TASK run on H added to a regular As-As bond near the interface of Al2O3 on the As-terminated (001) face of In0.5Ga0.5As, 1.2 Å into the In0.5Ga0.5As from interface 2, the lower As-terminated (001) face of In0.5Ga0.5As against Al2O3 (remark: one site in one model; one charge is only metastable; the passivant doesn't stay bonded at the defect; includes a wider rearrangement of the stack; the same calculation in HSE06 missed its lab check) finished: energy of the +2/+1 transition level relative to the valence-band edge of In0.5Ga0.5As = -1.98 eV